PBEsol run on Ti₂ZrNbSi₈ (Cm, No. 8) finished: unit-cell parameter a = 7.114 angstrom, b-axis length = 7.193 angstrom, unit cell dimension c = 7.105 angstrom